According to DFT (LDA), AlNbO4 (space group Fd-3m) has a hole effective mass mh* harmonically averaged over directions of 1.678 mₑ.

According to rev-vdW-DF2, TiSeHBr (space group R3m) has a hole effective mass mh* harmonically averaged over directions of 0.996 mₑ.

At the DFT-HSE06 level, O2PbSn (space group Pm) (superlattice, 3/3 stacking) shows a hole effective mass mh* harmonically averaged over directions of 1.332 mₑ.

According to DFT-PBEsol, AgS2Sc (space group I-42d) has a hole effective mass mh* harmonically averaged over directions of 1.111 mₑ.

According to DFT-r2SCAN, InGaV2O8 (space group P2) (1 + 1 superlattice) has a hole effective mass mh* harmonically averaged over directions of 1.198 mₑ.

At the DFT (LDA) level, ScAlN2 (space group Pmc21) shows a hole effective mass mh* harmonically averaged over directions of 0.467 mₑ.

At the r2SCAN+D3(BJ) level, GeS4Si (space group P-3m1) (superlattice, 1/1 stacking) shows a hole effective mass mh* harmonically averaged over directions of 0.510 mₑ.

According to LAK, InNbO4 (space group Cmcm) has a hole effective mass mh* harmonically averaged over directions of 1.370 mₑ.

At the DFT-PBEsol level, AgCuN4P2 (space group I-4) (superlattice, 1/1 stacking) (remark: doubtful) shows a hole effective mass mh* harmonically averaged over directions of 2.757 mₑ.

According to DFT-r2SCAN, BiKSTe (space group P21/m) has a hole effective mass mh* harmonically averaged over directions of 0.925 mₑ.

At the DFT-HSE06 level, Ag2AlGaS4 (space group P3m1) (superlattice, 1/1 stacking) shows a hole effective mass mh* harmonically averaged over directions of 0.596 mₑ.

According to DFT-r2SCAN, S2SeTeZn4 (space group P2221) (superlattice, 2/2 stacking) has a hole effective mass mh* harmonically averaged over directions of 0.355 mₑ.

At the DFT-PBEsol level, CClLaN2 (space group P21/m) (remark: doubtful) shows a hole effective mass mh* harmonically averaged over directions of 0.859 mₑ.

According to DFT-r2SCAN, Al2InPSb2 (space group Imm2) has a hole effective mass mh* harmonically averaged over directions of 0.195 mₑ.

At the vdW-DF-cx level, GeSSe (space group Pc) (superlattice, 1/1 stacking) shows a hole effective mass mh* harmonically averaged over directions of 0.555 mₑ.

At the BLYP level, powellite (CaMoO4) shows a hole effective mass mh* harmonically averaged over directions of 2.221 mₑ.

According to PBEsol+D3(BJ), InS (space group Pnnm) has a hole effective mass mh* harmonically averaged over directions of 0.507 mₑ.

At the DFT-r2SCAN level, ScInN2 (space group Pmm2) (3 + 3 superlattice) shows a hole effective mass mh* harmonically averaged over directions of 0.599 mₑ, a GH of 50.13 GPa, an E_VRH of 134.7 GPa, an isotropic Poisson ratio (VRH) of 0.344, a longitudinal acoustic velocity (polycrystalline average) of 6.382 km/s and a vt (polycrystal) of 3.114 km/s.

At the HLE17 level, CsLaS2 (space group R-3m) (remark: doubtful) shows a hole effective mass mh* harmonically averaged over directions of 1.381 mₑ.

According to DFT-r2SCAN, tetragonal BaMoO4 (remark: doubtful: two programs disagree under PBEsol) has a hole effective mass mh* harmonically averaged over directions of 3.235 mₑ.

At the DFT-r2SCAN level, Cd5SSeTe4Zn (space group P3m1) (superlattice, 1/1 stacking) shows a hole effective mass mh* harmonically averaged over directions of 0.285 mₑ.

At the LAK level, SiGeO4 (space group P2221) (2 + 2 superlattice) shows a hole effective mass mh* harmonically averaged over directions of 3.285 mₑ.

According to r2SCAN+D4, Mg3S2Te2Zn (space group Pmm2) (remark: doubtful) has a hole effective mass mh* harmonically averaged over directions of 0.636 mₑ.

At the DFT-r2SCAN level, NiO4Pt (space group P-3m1) (superlattice, 1/1 stacking) shows a hole effective mass mh* harmonically averaged over directions of 2.421 mₑ.